AlBN2 (space group R3m, no. 160) / HSE06@PBE / theoretical bandgap 4.47 eV
ordered Zr0.5Ti0.5O2 (space group Pc, no. 7) / DFT (PBEsol) / average volume per atom 10.9 Å³ per atom
ordered Sb2Se1.5S1.5, free-standing 2D crystal / HSEsol (remark: doubtful) / ionization potential (IP) 6.20 eV
Si4TaTi (space group F222, no. 22), molybdenum atom occupying a titanium lattice site, 1 out of 6 / revPBE (remark: doubtful: it includes the strain energy of another functional's geometry) / substitution energy E_sub 0.74 eV
Ga4S2SeTe, neutral tellurium on the selenium site in a sheet, supercell of 32 atoms / DFT (PBEsol) (remark: doubtful) / conduction band minimum below the vacuum level 4.17 eV
CdMg6O8Zn (space group Cm, no. 8) / DFT (PBEsol) / formation energy from the elements -2.33 eV/atom
In3Al3AsP2Bi3 (space group Cm) / DFT (PBE) / formation energy from the elements -0.11 eV/atom
Ge2Sb4SeTe7 (space group Cm, no. 8), free-standing 2D crystal, number of layers: 1 / r2SCAN+rVV10 (remark: doubtful) / ionization potential (IP) 4.62 eV